Calculated properties

r2SCAN molecular dynamics gives one impact of a neutral 50 eV Ar atom on bare (1̄11)-oriented monoclinic HfO₂ surface (incident at 75° from the normal, on a line that passes 0.52 Å from O at the top and 1.84 Å from Hf 0.9 Å below the top, slab at 0 K, depths below the host's highest atom, negative above it) (remark: one trajectory, not a mean) a distance from the projectile to its nearest atom (at 0.8 fs) of 3.41 Å, a distance from the projectile to its nearest atom (at 5 fs) of 3.40 Å, a distance from the projectile to its nearest atom (at 9.2 fs) of 3.22 Å, a distance from the projectile to its nearest atom (at 13.4 fs) of 3.01 Å, a distance from the projectile to its nearest atom (at 17.6 fs) of 2.92 Å and a distance from the projectile to its nearest atom (at 21.7 fs) of 2.98 Å.